First-principles data

r2SCAN+rVV10 gives the reaction HfCl4 → HfCl3* + Cl* at a full inhibitor layer of 1,3-dimethylimidazol-2-ylidene (bound by IMe → C5H7N2* + ½ H2; 3.8 per nm²) on clean Ru(0001) surface (1.57 nm² supercell) (remark: an unconfirmed saddle) a Bader charge of the reacting Ru atom at the transition state of 0.14 e, a Bader charge of the reacting Hf atom at the transition state of 2.25 e and a Bader charge of the reacting Cl atom at the transition state of -0.60 e.